DFT results

We ran DFT (LDA) on Ruddlesden-Popper Sr4Ti3O10 with 2 Sr replaced by Pb per 2 formula units (lowest-energy arrangement found, stress-free, in P-1, axes from the undistorted RP structure with a ≤ b) (remark: not checked against measurements; functionals disagree on whether it's polar; includes local shifts around the defects) and found that its ionic polarization P_ion (nominal charges) is 0.0 μC cm⁻². When B-doped rutile TiO2 (3 B on Ti sites and 1 on interstitial sites per 16 f.u.) (most stable configuration found, cell and ions fully relaxed, P1 symmetry, ideal rutile axes (a ≤ b)) is calculated with DFT (PBEsol) (remark: not checked against measurements; the rutile cell can't hold a distortion that may lower it; the cell is polar, so this may be a frozen ferroelectric's response; undoped rutile TiO2 comes out much too soft; includes local shifts around the defects), the ionic polarization P_ion (nominal charges) is 39.3 μC cm⁻². We ran r2SCAN+rVV10 on (Ba, Zr) co-substituted perovskite SrTiO3 (1 Ba on Sr sites and 1 Zr on Ti sites per 8 formula units) (one quasi-random cell, stress-free, space group R3, pseudocubic axes a ≤ b ≤ c) (remark: not checked against measurements; the cell is polar, so this may be a frozen ferroelectric's response; omits the quantum motion that keeps real SrTiO3 non-polar; includes local shifts around the defects) and found that its ionic polarization P_ion (nominal charges) is 16.7 μC cm⁻². We ran r2SCAN+rVV10 on Na-doped KTaO3 perovskite (4 Na replacing K per 8 f.u.) (stress-free Pmm2 phase, one quasi-random configuration, a ≤ b ≤ c in the pseudocubic frame) (remark: not checked against measurements; functionals give different space groups; the soft mode is very sensitive to the pseudopotentials; includes local shifts around the defects) and found that its ionic polarization P_ion (nominal charges) is 0.6 μC cm⁻².